When substitutional Au on the Ni site (Au(Ni)) (site 1 of 4) in monoclinic Ni4Ti4Ge3Si [Pm] (sublattice concentration 1/8) is calculated with optB88-vdW, the N(E) within ~0.4 eV of E_F is 0.587 states/eV per atom. When substitutional Ag on the Ru site (Ag(Ru)) in cubic AuRuNb6 [Pm-3] (sublattice concentration 1/4) is calculated with HSE06 hybrid DFT, the N(E) within ~0.4 eV of E_F is 0.695 states/eV per atom. We ran HSE06 hybrid DFT on Hf4RhAu [P4/mmm] and found that its N(E) within ~0.4 eV of E_F is 0.423 states/eV per atom. When monoclinic PdCaAs2 [P21/m] is calculated with r2SCAN+SOC, the N(E) within ~0.4 eV of E_F is 0.330 states/eV per atom.